Formula, Space group, System, Method, Remark, Result
diamond-cubic Ge, Fd-3m, "substitutional C adjacent to substitutional C, net spin 1 μB at charge -1 and 0 μB at charge -2", hybrid DFT (HSE06), "the spin is unsure; the pair isn't bound at some charges; from an extrapolated curve; such barriers missed their lab check, and real ones can be far lower", "classical activation energy for hole capture at charge -2, from the CC diagram 0.73 eV"
anatase TiO2, I41/amd, "Cr-for-Ti substitution, net spin 1 μB at charge +3 and 2 μB at charge +2", DFT (r2SCAN), "the same atoms are lower as another defect; the spin is unsure; a lower electronic state was found; the carrier changes its orbital on the way; from an extrapolated curve; such barriers missed their lab check, and real ones can be far lower", classical barrier for electron capture at charge state +3 (configuration-coordinate diagram) 0.35 eV
wurtzite ZnO, P63mc, "As-for-Zn substitution, net spin 1 μB at charge +2 and 0 μB at charge +1", HISS, "one charge is never the lowest (negative U); one vibration describes it poorly; such barriers missed their lab check, and real ones can be far lower", classical barrier for electron capture at charge state +2 (configuration-coordinate diagram) 0.02 eV; Marcus barrier for electron capture in charge state +2 0.01 eV; Marcus barrier for valence-band hole capture by the +1 charge state 0.00 eV
alpha-Al2O3, R-3c, "interstitial Al, net spin 1 μB at charge 0 and 0 μB at charge -1, in a metastable form at charge 0", DD-r2SCAN, "from an extrapolated curve; such barriers missed their lab check, and real ones can be far lower", classical barrier for electron capture at charge state 0 (configuration-coordinate diagram) 0.00 eV
β-Ga2O3, -, "H interstitial adjacent to a N-for-O substitution, on the O site with 3 Ga neighbours at a mean 1.87 Å, net spin 0 μB at charge +2 and 1 μB at charge +1, in a metastable form at charge +1", DD-r2SCAN, "a lower electronic state was found; one charge is never the lowest (negative U); the pair isn't bound at some charges; from an extrapolated curve; such barriers missed their lab check, and real ones can be far lower", classical barrier for electron capture at charge state +2 (configuration-coordinate diagram) 0.04 eV; Marcus barrier for electron capture in charge state +2 0.01 eV
monoclinic ZrO2, -, "Zn-for-Zr substitution, net spin 1 μB at charge -1 and 0 μB at charge -2", HISS, "one charge is never the lowest (negative U); the host also self-traps holes; from an extrapolated curve; such barriers missed their lab check, and real ones can be far lower", "classical activation energy for hole capture at charge -2, from the CC diagram 0.02 eV"
HfSiO4, I41/amd, "Fe-for-Hf substitution, net spin 5 μB at charge -1 and 4 μB at charge -2", DFT (r2SCAN), "such barriers missed their lab check, and real ones can be far lower", classical barrier for electron capture at charge state -1 (configuration-coordinate diagram) 0.83 eV; Marcus barrier for electron capture in charge state -1 0.76 eV; Marcus barrier for valence-band hole capture by the -2 charge state 2.42 eV
zincblende InP, -, "In-on-P antisite, net spin 1 μB at charge -1 and 0 μB at charge -2", HISS, "from an extrapolated curve; such barriers missed their lab check, and real ones can be far lower", "classical activation energy for hole capture at charge -2, from the CC diagram 1.98 eV"
cubic BAs, F-43m, "Cu on B's site, net spin 2 μB at charge 0 and 1 μB at charge -1", hybrid DFT (HSE06), "the spin is unsure; the carrier changes its orbital on the way; from an extrapolated curve; such barriers missed their lab check, and real ones can be far lower", "classical activation energy for hole capture at charge -1, from the CC diagram 0.28 eV"
4H-SiC, P63mc, "N interstitial adjacent to a S-for-C substitution, on the hexagonal site of C, net spin 1 μB at charge 0 and 0 μB at charge -1, in a metastable form at charge -1", hybrid DFT (HSE06), "one charge is never the lowest (negative U); one charge would lose its carrier to a band; such barriers missed their lab check, and real ones can be far lower", classical barrier for electron capture at charge state 0 (configuration-coordinate diagram) 0.07 eV; Marcus barrier for electron capture in charge state 0 0.07 eV
wurtzite BeO, P63mc, "B-for-Be substitution, net spin 0 μB at charge +1 and 1 μB at charge 0", DD-r2SCAN, "one charge is never the lowest (negative U); one vibration describes it poorly; from an extrapolated curve; such barriers missed their lab check, and real ones can be far lower", classical barrier for electron capture at charge state +1 (configuration-coordinate diagram) 0.27 eV; Marcus barrier for electron capture in charge state +1 0.15 eV; Marcus barrier for valence-band hole capture by the 0 charge state 1.71 eV
polar orthorhombic HfO2, Pca21, "W-for-Hf substitution, net spin 0 μB at charge +2 and 1 μB at charge +1", DD-r2SCAN, "from an extrapolated curve; such barriers missed their lab check, and real ones can be far lower", classical barrier for electron capture at charge state +2 (configuration-coordinate diagram) 1.89 eV
β-Si3N4, -, "H interstitial adjacent to a N vacancy, on the N site with 3 Si neighbours at a mean 1.74 Å, net spin 0 μB at charge -2 and 1 μB at charge -3", hybrid DFT (HSE06), "such barriers missed their lab check, and real ones can be far lower", classical barrier for electron capture at charge state -2 (configuration-coordinate diagram) 0.21 eV; Marcus barrier for electron capture in charge state -2 0.21 eV
alpha-quartz SiO2, P3221, "B interstitial, net spin 0 μB at charge +1 and 1 μB at charge 0, in a metastable form at charge 0", hybrid DFT (HSE06), "one charge is never the lowest (negative U); from an extrapolated curve; such barriers missed their lab check, and real ones can be far lower", classical barrier for electron capture at charge state +1 (configuration-coordinate diagram) 0.03 eV; Marcus barrier for electron capture in charge state +1 0.03 eV
InGaZnO4, P2/m, "Si-for-Ga substitution adjacent to a N-for-O substitution, with its cations ordered, on the O site with 2 Ga + 2 Zn neighbours at a mean 2.03 Å, net spin 1 μB at charge +3 and 0 μB at charge +2", hybrid DFT (HSE06), "the pair isn't bound at some charges; such barriers missed their lab check, and real ones can be far lower", "classical barrier for electron capture at charge state +3 (configuration-coordinate diagram) 0.08 eV; classical activation energy for hole capture at charge +2, from the CC diagram 0.16 eV"
HfZrO4, Pc, "H interstitial adjacent to a W-for-Hf substitution, net spin 0 μB at charge +3 and 1 μB at charge +2", DD-r2SCAN, "the pair isn't bound at some charges; the host also self-traps holes; such barriers missed their lab check, and real ones can be far lower", "classical activation energy for hole capture at charge +2, from the CC diagram 1.36 eV; Marcus barrier for valence-band hole capture by the +2 charge state 1.14 eV"